Calculated properties

Crystal  Case  Method  Remark  Bonded Pt–H distance [Å]  Minimum bond distance r_min(Pt–Pt) [Å]  Longest Pt-Pt bond distance [Å]
bare Pt(111) surface  surface Pt atom (bonded to H and 9 Pt; level with the adsorbate-free surface's top heavy atom; one of 3 alike) beside the adsorbed product of the step SiHMe3 → SiMe3* + H*, areal coverage of 0.94 per square nanometer  r2SCAN+rVV10  the program warned about the relaxation's electronic state; the product may have lower forms  1.86  2.75  2.85